According to hybrid DFT (HSE06), the (001) surface plane of Nb11Ta (space group #71) (9.8 Å film) (remark: doubtful: it includes the strain energy of another functional's geometry) has a surface energy per unit area of 2.38 J/m².